crystal	space group	theory	result
B2 CoGa	-	HSE	density of states within about 0.2 eV of the Fermi energy 0.272 states/eV per atom; Fermi velocity averaged over the Fermi surface 6.131 10⁵ m/s
NaAgS	P-6m2	GGA-PBEsol	density of states within about 0.2 eV of the Fermi energy 0.047 states/eV per atom; Voigt–Reuss–Hill shear modulus 9.50 GPa; polycrystalline Young's modulus (Hill) 26.54 GPa; elastic constant C11 99.95 GPa; elastic constant C12 89.71 GPa; elastic constant C13 11.23 GPa